DFT results

## Sr2PtNiO6 (R-3, No. 148)
SevenNet-l3i5 (machine-learned potential) results
atomic volume: 12.8 A^3/atom